First-principles data

Fe₃Pt in Pm3̄n (spins up-up-down) was studied in PBEsol, where its DOS near EF (about ±0.2 eV) equals 1.134 states/eV per atom, its electron spin polarization in an energy window around EF equals 2.90 %, its largest single-site spin moment (m_max) equals 2.621 Bohr magnetons and its relative energy ΔE (FM start = 0) equals 141.9 meV per Fe atom. Experiment gives Fe3Pt (Cu3Au type, Pm-3m) an ordered moment of 2.7 μB (for Fe, 4.2 K, atomically ordered).
AgZn₂GaS₄ in Aem2 was studied in HSE06, where its calculated Eg equals 1.89 eV.